Task: estimate the r2SCAN result for WMg2CaN4 (Pmn21, No. 31).
Answer: total (electronic + ionic) dielectric constant 9.4

Task: estimate the r2SCAN result for yttrium hexacyanocobaltate(III) (YCo(CN)6) (P63/mmc, No. 194).
Answer: total (electronic + ionic) dielectric constant 3.3

Q: What does r2SCAN give for Nd3GaO6 (Cmc21)?
A: The total (electronic + ionic) dielectric constant is 14.2.

Q: What does r2SCAN give for NaNd(SO4)2 (P-1)?
A: The total (electronic + ionic) dielectric constant is 7.7.